r2SCAN+rVV10 run on α-quartz SiO2(0001) with 9.7 geminal silanols per nm², band of the Si-O stretch of OH bonded to Si (mixed with the motion of the slab's own bonds; the lower in wavenumber of 2 such; one mode per cell), 1.4 nm² surface cell (remark: less sure, as it couples to atoms that were held) finished: contrib. of named motion to band = 70 %
r2SCAN+rVV10 run on Si(100)-(2×1), with one OH and one H on each dimer, and every OH on the same side of the row, band of the antisymmetric deformation of CH3 bonded to C (mixed with the scissor of CH2 bonded to C and N; antisymmetric deformation of CH3 bonded to N; 7 modes per cell) at the reacting site after the step O-H* + Hf(NEtMe)4 → O-Hf(NEtMe)3* + HNEtMe, 1.2 nm² cell (remark: the product may have lower forms) finished: contrib. of named motion to band = 61 %
r2SCAN+rVV10 run on OH-covered monoclinic HfO2(-111) (2.3 terminal OH nm⁻², 2.3 bridging OH nm⁻²), band of the Hf-O stretch of OH bonded to two Hf (mixed with the skeletal bend at Hf bonded to three Cl and three O; one mode per cell) at the reacting site before the step O-H* + O-HfCl3* → (O)2HfCl2* + HCl (earlier: HfCl4 binds at O-H and loses Cl as HCl), 1.3 nm² surface cell (remark: less sure, as it couples to atoms that were held) finished: contrib. of named motion to band = 44 %
r2SCAN+rVV10 run on hydroxylated (0001) surface of α-Al2O3 at a bridging OH coverage of 15.3 nm⁻², band of the bend of OH bonded to Hf (mixed with the bend of OH bonded to two Al; one mode per cell) at the reacting site after the step O-HfCl3* + H2O → O-HfCl2(OH)* + HCl (earlier: HfCl4 binds at O-H and loses Cl as HCl), 1.4 nm² surface cell (remark: the product may have lower forms; less sure, as it couples to atoms that were held) finished: contrib. of named motion to band = 53 %
r2SCAN+rVV10 run on amorphous Si3N4 with 4.3 NH2 and 4.3 NH per nm², band of the Si-N stretch of NH bonded to two Si (mixed with the rock of NH2 bonded to Si; bend of NH bonded to two Si; one mode per cell), 1.2 nm² cell (remark: one small patch, and a learned potential made the glass; less sure, as it couples to atoms that were held) finished: contrib. of named motion to band = 27 %
r2SCAN+rVV10 run on dimerized Ge(100) slab (2×1 reconstruction, one terminal H per dimer atom), band of the rock of CH2 bonded to C and N (mixed with the rock of CH3 bonded to C; the lower in wavenumber of 2 such; 2 modes per cell) at the reacting site after the step Ge-H* + Hf(NEtMe)4 → Ge-Hf(NEtMe)3* + HNEtMe, 1.3 nm² surface cell (remark: the product may have lower forms) finished: contrib. of named motion to band = 46 %